{"compound": "V₂SrK₂O₇", "space_group": "I4/mmm", "method": "r2SCAN", "largest spin moment on one atom [μB]": 0.000}
{"compound": "V₂LiNa₃O₆", "space_group": "C2/c", "method": "r2SCAN", "largest spin moment on one atom [μB]": 1.050}